First-principles data

Mo$_2$C(110) (ζ-Fe2N type)/NiAl(110) interface by r²SCAN+rVV10 => work of separation 3.50 J/m², work of adhesion (at most twice the metal's surface energy) 3.50 J/m², contact angle 41 degrees, spacing 1.87 Å